First-principles data

formula, space group, system, method, remark, result
Cu2Ni3Ir, P-3m1, -, PBEsol, -, a-axis lattice constant 5.036 Å; c-axis length 6.204 Å; ρ_calc 12.07 g cm⁻³; average nearest-neighbor distance 2.497 Å; average bond length from Ni to its 12 closest atoms 2.520 Å
TaRuRhGa, I-4m2, -, r2SCAN, -, "near-Fermi-level density of states (DOS, window half-width ≈ 0.4 eV) 0.297 states/eV per atom"
Mg3BN3, P4/mmm, "(110) surface, 6.5 Å film", SCAN+rVV10, -, E_vac − E_CBM 3.1 eV
VCr3, Cmcm, "neutral V vacancy, 32-atom cell", r2SCAN, -, "near-Fermi-level density of states (DOS, window half-width ≈ 0.4 eV) 0.708 states/eV per atom"
ZnCdMgSe3, Imm2, "neutral H interstitial (H_i), 30-atom host supercell", PBEsol, -, largest atomic shift in the host crystal 0.202 Å
Au2Ni3Sn2, R-3m, "neutral Au interstitial, 28-atom cell", HSE06, -, "near-Fermi-level density of states (DOS, window half-width ≈ 0.4 eV) 0.316 states/eV per atom"
SrRuIrO6, P312, -, r2SCAN, doubtful, total magnetic moment per atom 0.1 μB/atom
Ba2Pt8As, Cm, "La substituting for Ba, 1 in 6", r2SCAN, -, "a-axis lattice constant 5.584 Å; length of lattice vector b 18.18 Å; c-axis length 4.273 Å; doped-site bond distance d_avg, averaged over the 17 nearest neighbours 3.363 Å; lattice volume change on a per-atom basis -0.566 %"
AgNO3, P21212, "(001) face, thickness t = 5.1 Å", HSE06, -, E_vac − E_CBM 3.6 eV
Bi2Sr2Ba2S, I4/mmm, -, r2SCAN+SOC, -, average volume per atom 40 Å^3/atom
Ga4AlBN4BiSb, Cm, -, HSE06, doubtful: it includes the strain energy of another functional's geometry, enthalpy of formation 0.0 eV per atom
Ta3S2, I4/mmm, -, r2SCAN+D3(BJ), -, "near-Fermi-level density of states (DOS, window half-width ≈ 0.4 eV) 0.469 states/eV per atom"
BiNi2Hf2Sb, C2/m, -, rVV10, -, enthalpy of formation -0.4 eV per atom
Bi2AuPt, R-3m, "neutral Au vacancy (V_Au), 28-atom supercell, referenced to the pure elements", AM05, doubtful: it includes the strain energy of another functional's geometry, defect formation enthalpy ΔHf -0.3 eV
Ge3C2, Imm2, "(110) face, thickness t = 8.1 Å", LDA, -, E_vac − E_CBM 4.7 eV
Ir2TaScCa, I-4m2, "(100) face, thickness t = 8.7 Å", r2SCAN+rVV10, -, γ_surf 1.8 J/m2
Al2Ru3Ta, P4/mmm, "Zr dopant on a Ta site (Zr_Ta), on 1 of 4 sublattice sites", MACE-MPA-0 (machine-learned potential), -, ΔE_sub 0.2 eV
HfCaO3, R-3, "(11-20) face, thickness t = 8.3 Å", PBEsol, -, ionisation energy 6.2 eV
Zn2Au2Sr, I4/mmm, "(100) face, thickness t = 6.3 Å", PBEsol+D3(BJ), -, WF 3.7 eV
MAX-phase AlTi2N, -, "Pb dopant on a Ti site (Pb_Ti), on 1 of 16 sublattice sites", HSE06, -, ΔE_sub 5.3 eV
Be4B, P4/nmm, "neutral B antisite on the Be site (B_Be) (11-fold site), 40-atom host supercell", PBEsol, -, "near-Fermi-level density of states (DOS, window half-width ≈ 0.4 eV) 0.097 states/eV per atom"
Al5NiCoTi4, Pm, -, HSEsol, -, "near-Fermi-level density of states (DOS, window half-width ≈ 0.4 eV) 0.384 states/eV per atom; Ti4Co2Al5–Ti4Ni2Al5 mixing energy (P2/m endmembers as reference) -1.485 meV atom⁻¹"
1T-TiTe2, P-3m1, "Sc dopant on a Ti site (Sc_Ti), on 1 of 9 sublattice sites", r2SCAN+D3(BJ), -, "near-Fermi-level density of states (DOS, window half-width ≈ 0.4 eV) 0.373 states/eV per atom"
NiCo3P4, Pm, -, r2SCAN, -, a-axis lattice constant 5.046 Å; length of lattice vector b 3.270 Å; c-axis length 5.562 Å